With r2SCAN+rVV10, we obtain for a Pca2_1 Hf₀.₅Zr₀.₅O₂ (001) slab in vacuum (8 cation layers) (c as the polar axis, Hf layers alternating with Zr layers, 26 Å² surface cell with 2 H₂O added to each side and 1 H⁺ removed from the positive side and placed on the negative side) (remark: not checked against measurements) a γ_surf (mean of both faces, relative to the crystal and free H2O at 0 K) of -0.2 J/m^2, an energy measured from the monoclinic (P21/c) bulk and a reservoir of free H₂O at 0 K of -0.1 meV per cation and a relative energy of the parent bulk polymorph, referenced to bulk monoclinic P21/c of 39.3 meV per cation.